BaPtAuAs2 in P4/nmm, neutral Au vacancy, 30-atom cell by DFT (r2SCAN) => density of states within about 0.4 eV of the Fermi energy 0.341 states/eV per atom
HfTaSSe3 in P3m1, neutral Hf vacancy, 24-atom cell, from the pure elements by SevenNet-0 (machine-learned potential) (remark: doubtful: it includes the strain energy of another functional's geometry) => defect formation energy 5.51 eV
Au6In3Sb2 (001) surface in P2_1/c, thickness t = 4.9 Å by rev-vdW-DF2 (remark: doubtful: the cells may differ in a second way, such as a distortion that only some of them made, so their differences needn't come from the stated change) => density of states within about 0.2 eV of the Fermi energy 0.296 states/eV per atom
PPt3Se4Y8 in R-3m, Pb substituting for Pt (Pb_Pt), on 1 of 6 sublattice sites by hybrid DFT (HSE06) => density of states within about 0.4 eV of the Fermi energy 0.481 states/eV per atom
Ti3Ta2Ru4Co in P4mm by r2SCAN+SOC => density of states within about 0.4 eV of the Fermi energy 0.860 states/eV per atom
Mo2S5Se5W3 in Cm, two-dimensional crystal, N = 2 layers by r2SCAN+D3(BJ) => average nearest-neighbour interatomic distance 2.440 Å, distance between the outermost atomic planes 9.829 Å, average interlayer spacing 6.402 Å
Sr4Ag in Pm-3m, neutral Ag vacancy, 35-atom cell by DFT (r2SCAN) => mean outward displacement of first-shell atoms from the defect site -0.056 Å, largest displacement of a host atom 0.056 Å
MoSn3S4Te4 in Cm, neutral Mo-on-Sn antisite (3-fold site), 24-atom cell, from the pure elements by AM05 (remark: doubtful: it includes the strain energy of another functional's geometry) => defect formation energy -0.66 eV
VO in P4/nmm, (100) surface, 4.2 Å film by DFT (PBEsol) => surface energy γ 1.35 J/m^2
Al3GaIn3N7 in R3m, neutral In monovacancy (V_In) (site 3 of 3), periodic cell with 42 atoms by optB88-vdW (remark: doubtful: the moment doesn't fit the electron count, so bands are partly filled on this k-mesh) => cell spin magnetic moment 2.127 μ_B, highest spin magnetic moment among all atomic sites 0.495 μ_B
Nb2Pd9V in P4/mmm, neutral Pd monovacancy (v_Pd) (site 3 of 4), 24-atom supercell, referenced to the pure elements by DFT (r2SCAN) (remark: doubtful) => defect formation energy 2.20 eV
potassium chromite in C2/m, Pt substituting for Cr (Pt_Cr), on 1 of 8 sublattice sites by DFT (r2SCAN) => highest spin magnetic moment among all atomic sites 2.863 μ_B
orthorhombic perovskite O3ScV (001) surface, thickness t = 5.0 Å by r2SCAN+rVV10 (remark: doubtful: the result may have an error that comes from the set-up or the analysis) => highest spin magnetic moment among all atomic sites 1.494 μ_B
CdCs2K2P2 (11-20) surface in R-3m, thickness t = 11.5 Å by DFT (PBEsol) => conduction band minimum below the vacuum level 1.97 eV
Cu2O3Sr in Cmmm, Cl substituting for O (Cl_O) (6-fold site), on 1 of 18 sublattice sites by DFT (PBEsol) => substitution energy 1.95 eV
BiCuSr in P-6m2, Te substituting for Bi (Te_Bi), on 1 of 8 sublattice sites by DFT (r2SCAN) => density of states within about 0.4 eV of the Fermi energy 0.264 states/eV per atom